First-principles data

Within GGA-PBEsol, 2H-gallium monophosphide is found to have a bulk modulus of 85 GPa. When GaP (F-43m) is measured, the bulk modulus is 89.3 GPa.
Within r²SCAN, ZrSmO2N (Pmn2_1, No. 31) is found to have a density of 7.08 g/cm³ and an energy above competing phases of 31 meV/atom.
Ca3InTe4 (Pm-3m) was studied in GGA-PBEsol, where its density equals 5.01 g/cm³, its energy above competing phases equals 26 meV/atom and its states at Fermi level equals 0.16 per eV per atom.
Within optB88-vdW, TaS2 (P-6c2) is found to have a net magnetic moment of 0.00 μB per atom.
A neutral V_Te center in Ac3SbTe3 (P2_13, No. 198) (tellurium-rich environment) was studied in r2SCAN+rVV10, where its formation energy equals 3.97 eV.
Within r²SCAN, the (01-12) Cu3MnP2 surface (R-3m, No. 166) is found to have a surface energy of 0.61 J/m².
Sr2PdSe (R-3m) was studied in r2SCANh, where its net magnetic moment equals 0.00 μB per atom.
Pt5CoHf2 (Amm2, No. 38) was studied in r²SCAN, where its density equals 18.42 g/cm³, its energy above competing phases equals 31 meV/atom, its cohesive energy equals 6.73 eV/atom and its states at Fermi level equals 0.34 per eV per atom.
CuBiPbO2Se (P4/nmm, No. 129) was studied in HSE, where its computed band gap equals 0.99 eV.
Within HSE, BiZnO2F (P4mm) is found to have a computed least direct gap of 3.84 eV.
Within r²SCAN, In2Zn29O32 (Amm2, No. 38) is found to have a volume of 11.6 Å³ per atom.
Within r2SCAN+rVV10, V4Al3TlO16 (R-3, No. 148) is found to have a volume of 12.8 Å³ per atom.
Within r²SCAN, PaCsAs2 (P-3m1, No. 164) is found to have a formation energy of -0.96 eV per atom.
Within DD-RSH-CAM with spin-orbit coupling, W3SeF16 (P1, No. 1) is found to have a computed excess of the least direct gap over the band gap by DD-RSH-CAM of 0.07 eV.
Si(CN2)2 (silicon dicarbodiimide) (P-4n2, No. 118) was studied in r²SCAN, where its density equals 1.38 g/cm³, its energy above competing phases equals 215 meV/atom and its cohesive energy equals 5.80 eV/atom.
Within the study of a defect (r2SCAN, against HSE06's band edges), O vacancy in Sm2Ge2O7 (Fd-3m) is found to have a defect's formation energy in mid-gap, under the growth that favours it of 0.36 eV.